Simulation summary

1. the aqueous cleavage of the Si-C bond of Si(OH)3-CH2SiH3 (a cluster model of SiC or SiCO) by HF with H3O⁺, 3 further explicit waters, etchant at 1 mol/L, its parts already together, dissociative path: PBE0-D3(BJ)/SMD//B3LYP-D4 (remark: this method missed its lab check; no saddle was found, so a constrained structure stands in for it; in ωB97M-V/SMD it lies below a neighboring minimum, so is no barrier from that side) G(TS3) − G(separated reactants) at 25 °C for forming the Si–F bond with 2 H transfers 113.1 kJ mol⁻¹
2. the aqueous cleavage of the Ge-O bond of Ge(OH)3-OSiH3 (a cluster model of SiGe's oxide) by H3PO4, 3 further explicit waters, etchant at 1 mol/L, associative path: ωB97M-V/SMD//B3LYP-D4 (remark: this method missed its lab check; in ωB97M-V/SMD it lies below a neighboring minimum, so is no barrier from that side) TS3 free energy vs. free reactants (Ge-O bond rupture, 25 °C) 35.6 kJ mol⁻¹